First-principles data

InGaAl2N4 (space group I-4, tetragonal) was studied in GGA-PBE, where its heat of formation equals -0.7 eV/atom.

A sheet of CuSnO2 (space group P4mm) (1 layer) was studied in optB86b-vdW (remark: doubtful: it includes the strain energy of another functional's geometry), where its heat of formation equals -0.9 eV/atom.